Computed values

K2ThP2 (P-3m1), (0001) surface; r2SCAN+rVV10; ionization potential 1.5 eV